Simulation summary

When the Hf-Zr-Fe-Co compound HfZr2Fe4Co5 (P1) is calculated with r²SCAN, the electronic density of states near the Fermi level (within about 0.4 eV) is 0.779 states/eV per atom, the spin polarisation near the Fermi level is -35.30 %, the maximum site-projected spin moment is 2.747 μB and the formation energy referenced to the R-3m phases of HfZr2Co9 and HfZr2Fe9 is -98.91 meV atom⁻¹.

When the molybdenum cobalt silicide MoCo3Si5 (I-4m2) is calculated with optB88-vdW, the electronic density of states near the Fermi level (within about 0.4 eV) is 0.305 states/eV per atom.

We ran LDA on GaTi4C2S (P-6m2) and found that its electronic density of states near the Fermi level (within about 0.4 eV) is 0.354 states/eV per atom.

When Si substituting for Ge in SrPt4Ge12 (Im-3) (4.17% Si) is calculated with r²SCAN, the electronic density of states near the Fermi level (within about 0.4 eV) is 0.474 states/eV per atom.

When a Ga atom occupying a Si lattice site (GaSi) (site 1 of 2) in Mo2TiSi2C5 (P3m1) (1 in 8) is calculated with HSE, the electronic density of states near the Fermi level (within about 0.4 eV) is 0.348 states/eV per atom.

When a neutral Al antisite on the Ru site (AlRu) (next to 4 Al, 9 Cu and 1 Ru) in Ru-Cu-Al compound Ru2Cu7Al3 (P3m1) (36-atom cell) is calculated with GGA-PBEsol, the electronic density of states near the Fermi level (within about 0.4 eV) is 0.437 states/eV per atom.

We ran r²SCAN on the tantalum molybdenum silicide TaMo2Si6 (C222) and found that its electronic density of states near the Fermi level (within about 0.4 eV) is 0.256 states/eV per atom.

We ran GGA-PBEsol on a neutral La interstitial (La_i) in Ir3La8Te4Se (R-3m) (32-atom cell) and found that its electronic density of states near the Fermi level (within about 0.4 eV) is 0.720 states/eV per atom.

We ran HSE on TiMo4 (R-3m) and found that its electronic density of states near the Fermi level (within about 0.4 eV) is 0.452 states/eV per atom.

We ran r²SCAN+D3(BJ) on a neutral S interstitial (S_i) in PVS4 (P-1) (36-atom cell) and found that its electronic density of states near the Fermi level (within about 0.4 eV) is 0.299 states/eV per atom, its net spin magnetic moment per cell is 0.040 μB and its maximum site-projected spin moment is 1.584 μB.

We ran M06-SX on a neutral Cu antisite on the Rh site (CuRh) in Rh-Cu-Al compound RhCu2Al4 (Cmmm) (42-atom cell) and found that its electronic density of states near the Fermi level (within about 0.4 eV) is 0.158 states/eV per atom.

We ran HSE on a neutral Al vacancy in TiTa5Al2C4 (P-3m1) (48-atom cell) and found that its electronic density of states near the Fermi level (within about 0.4 eV) is 0.259 states/eV per atom.

We ran LDA on Si substituting for In in Mg4In3 (P63/m) (5.56% Si) and found that its electronic density of states near the Fermi level (within about 0.4 eV) is 0.417 states/eV per atom.

When a neutral O interstitial in Ba2CaAu (R3m) (28-atom cell) is calculated with HISS, the electronic density of states near the Fermi level (within about 0.4 eV) is 0.871 states/eV per atom.

When an Au atom occupying an Ir lattice site (AuIr) (next to 4 In and 8 Ir) in ordered Ir3In0.5Al0.5 (P4/mmm) (1 in 24) is calculated with r²SCAN, the electronic density of states near the Fermi level (within about 0.4 eV) is 0.909 states/eV per atom.

We ran GGA-PBEsol on the Ti-Nb-Co compound Ti2NbCo3 (C2/c) and found that its electronic density of states near the Fermi level (within about 0.4 eV) is 0.842 states/eV per atom.